Calculated properties

orthorhombic SnAu10Sr (Pmmm); r2SCAN meta-GGA; Sr 4d partial density of states at the Fermi level per eV per Sr atom 0.32; Au 5d partial density of states at the Fermi level per eV per Au atom 0.10; Sn 5s partial density of states at the Fermi level per eV per Sn atom 0.067; Sn 5p partial density of states at the Fermi level per eV per Sn atom 1.24
Au8In2Sb (C2/m); r2SCAN meta-GGA; Au 5d partial density of states at the Fermi level per eV per Au atom 0.078; In 5s partial density of states at the Fermi level per eV per In atom 0.097; In 5p partial density of states at the Fermi level per eV per In atom 0.35; Sb 5s partial density of states at the Fermi level per eV per Sb atom 0.031; Sb 5p partial density of states at the Fermi level per eV per Sb atom 0.56
Ca2LaRhPt2Pb3 (Amm2); r2SCAN meta-GGA; Ca 3d partial density of states at the Fermi level per eV per Ca atom 0.45; La 5d partial density of states at the Fermi level per eV per La atom 0.74; La 4f partial density of states at the Fermi level per eV per La atom 0.11; Rh 4d partial density of states at the Fermi level per eV per Rh atom 0.59; Pt 5d partial density of states at the Fermi level per eV per Pt atom 0.20; Pb 6s partial density of states at the Fermi level per eV per Pb atom 0.024
rhombohedral CoFe6Ge (R-3m); r2SCAN meta-GGA; Fe 3d partial density of states at the Fermi level per eV per Fe atom 0.56; Co 3d partial density of states at the Fermi level per eV per Co atom 0.12; Ge 4s partial density of states at the Fermi level per eV per Ge atom 0.048; Ge 4p partial density of states at the Fermi level per eV per Ge atom 0.27
PbAcAg2F8 (P-1); r2SCAN meta-GGA; Ag 4d partial density of states at the Fermi level per eV per Ag atom 2.78; Pb 6s partial density of states at the Fermi level per eV per Pb atom 0.058; Pb 6p partial density of states at the Fermi level per eV per Pb atom 0.031; Ac 6d partial density of states at the Fermi level per eV per Ac atom 0.044; Ac 5f partial density of states at the Fermi level per eV per Ac atom 0.018; F 2p partial density of states at the Fermi level per eV per F atom 0.32
cubic GaNi2O4 (Fd-3m); r2SCAN+U; Ni 3d partial density of states at the Fermi level per eV per Ni atom 0.38; Ga 4s partial density of states at the Fermi level per eV per Ga atom 0.002; Ga 4p partial density of states at the Fermi level per eV per Ga atom 0.009; O 2p partial density of states at the Fermi level per eV per O atom 0.47
tetragonal Ga2ZnCuCa (I-4m2); r2SCAN meta-GGA; Ca 3d partial density of states at the Fermi level per eV per Ca atom 0.41; Cu 3d partial density of states at the Fermi level per eV per Cu atom 0.13; Zn 3d partial density of states at the Fermi level per eV per Zn atom 0.017; Ga 4s partial density of states at the Fermi level per eV per Ga atom 0.050; Ga 4p partial density of states at the Fermi level per eV per Ga atom 0.55
monoclinic Ni2Co3Ta2 (C2/m); r2SCAN meta-GGA; Ta 5d partial density of states at the Fermi level per eV per Ta atom 0.43; Co 3d partial density of states at the Fermi level per eV per Co atom 0.69; Ni 3d partial density of states at the Fermi level per eV per Ni atom 0.41
monoclinic La3PSe2 (C2/c); r2SCAN+rVV10; La 5d partial density of states at the Fermi level per eV per La atom 0.61; La 4f partial density of states at the Fermi level per eV per La atom 0.12; P 3p partial density of states at the Fermi level per eV per P atom 0.067; Se 4p partial density of states at the Fermi level per eV per Se atom 0.052
Sc2GaP (Cmcm); r2SCAN meta-GGA; Sc 3d partial density of states at the Fermi level per eV per Sc atom 0.71; Ga 4s partial density of states at the Fermi level per eV per Ga atom 0.016; Ga 4p partial density of states at the Fermi level per eV per Ga atom 0.30; P 3p partial density of states at the Fermi level per eV per P atom 0.050
rhombohedral MnCuTeS (R3m); r2SCAN meta-GGA; Cu 3d partial density of states at the Fermi level per eV per Cu atom 0.45; Mn 3d partial density of states at the Fermi level per eV per Mn atom 0.16; Te 5s partial density of states at the Fermi level per eV per Te atom 0.010; Te 5p partial density of states at the Fermi level per eV per Te atom 1.05; S 3p partial density of states at the Fermi level per eV per S atom 0.21
tetragonal Ag5YLa4 (P4/mmm); r2SCAN meta-GGA; La 5d partial density of states at the Fermi level per eV per La atom 1.09; La 4f partial density of states at the Fermi level per eV per La atom 0.11; Y 4d partial density of states at the Fermi level per eV per Y atom 0.80; Ag 4d partial density of states at the Fermi level per eV per Ag atom 0.063
cubic AlCo6La12 (Im-3); r2SCAN meta-GGA; La 5d partial density of states at the Fermi level per eV per La atom 0.62; La 4f partial density of states at the Fermi level per eV per La atom 0.071; Co 3d partial density of states at the Fermi level per eV per Co atom 0.71; Al 3p partial density of states at the Fermi level per eV per Al atom 0.87
Ba3Pd7Ag2 (R-3m); r2SCAN meta-GGA; Ba 5d partial density of states at the Fermi level per eV per Ba atom 0.16; Pd 4d partial density of states at the Fermi level per eV per Pd atom 0.12; Ag 4d partial density of states at the Fermi level per eV per Ag atom 0.018
CaRh2P2 (I4/mmm); r2SCAN meta-GGA; Ca 3d partial density of states at the Fermi level per eV per Ca atom 0.26; Rh 4d partial density of states at the Fermi level per eV per Rh atom 1.00; P 3p partial density of states at the Fermi level per eV per P atom 0.35
tetragonal Zn4Mg4La5 (I4/m); r2SCAN meta-GGA; La 5d partial density of states at the Fermi level per eV per La atom 1.31; La 4f partial density of states at the Fermi level per eV per La atom 0.12; Zn 3d partial density of states at the Fermi level per eV per Zn atom 0.010